Simulation summary

## CaB2C2 (space group I4/mcm), (101) slab, B termination above C
r2SCAN meta-GGA results
outer atoms move out from slab middle (B): -0.25 Å

## In2Se3 (space group P-3m1), (10-10) slab, Se (out of InSe) termination above In (out of InSe) and Se
r²SCAN+rVV10 results
outer atoms move out from slab middle (Se): 0.56 Å

## Ba2TiS4 (space group Pnma), (100) slab, S (out of BaS) termination above Ba (out of BaS), Ba, 2 S, S, Ti, Ti, S, 2 S, Ba, BaS, BaS and Ba
r²SCAN+rVV10 results
outer atoms move out from slab middle (S): -0.26 Å

## Mg(NO3)2 (space group Pa-3), (110) slab, a half layer of O termination above a half layer of O and NO
r2SCAN meta-GGA results
outer atoms move out from slab middle (O): -0.17 Å

## Ba3Sr4O7 (space group Immm), (011) slab, a half layer of Ba termination above O, Ba, O and Sr
r2SCAN meta-GGA results
outer atoms move out from slab middle (Ba): 0.03 Å

## orthorhombic Co2P, (100) slab, Co termination above Co, P, P, Co, Co and Co
r2SCAN meta-GGA results
outer atoms move out from slab middle (Co): -0.33 Å

## TiMo3N4 (space group Pm-3m), (110) slab, a half layer of Mo2N2 termination above TiMoN2
r2SCAN meta-GGA results
outer atoms move out from slab middle (Mo): -0.39 Å
outer atoms move out from slab middle (N): -0.17 Å

## FeNiRh4Al2 (space group P4/mmm), (101) slab, a half layer of FeNi termination above 2 Rh
r2SCAN meta-GGA results
outer atoms move out from slab middle (Ni): -0.16 Å
outer atoms move out from slab middle (Fe): -0.16 Å

## ZnGeN2 (space group P21/c), (210) slab, N termination above GeN (out of ZnGeN2), Zn (out of ZnGe), Ge (out of ZnGe), ZnN (out of ZnGeN2) and N
r2SCAN meta-GGA results
outer atoms move out from slab middle (N): -0.12 Å

## CaCuAs (space group P63/mmc), (10-12) slab, CuAs termination above 2 Ca
r2SCAN meta-GGA results
outer atoms move out from slab middle (As): -0.09 Å
outer atoms move out from slab middle (Cu): -0.14 Å

## Al2GeSe (space group I-42d), (101) slab, a half layer of Al termination above Se
r2SCAN meta-GGA results
outer atoms move out from slab middle (Al): -0.69 Å

## CaC2 (space group I4/mmm), (310) slab, CaC2 termination above CaC2
r2SCAN meta-GGA results
outer atoms move out from slab middle (C): 0.06 Å
outer atoms move out from slab middle (Ca): -0.18 Å

## delta′-Ti2N (space group I41/amd), (110) slab, Ti2N termination above Ti2N
r2SCAN meta-GGA results
outer atoms move out from slab middle (Ti): -0.04 Å
outer atoms move out from slab middle (N): -0.07 Å

## CoBe5 (space group F-43m), (110) surface, ending in half a plane of Be over CoBe3
r2SCAN meta-GGA results
outer atoms move out from slab middle (Be): -0.13 Å

## ThCr2Si2-type BaRu2As2 (space group I4/mmm), (101) surface, ending in As over Ru
r2SCAN meta-GGA results
outer atoms move out from slab middle (As): -0.01 Å

## CaLa2MoO6 (space group P21/c), (10-1) slab, O termination above O and O
r²SCAN+U results
outer atoms move out from slab middle (O): -0.30 Å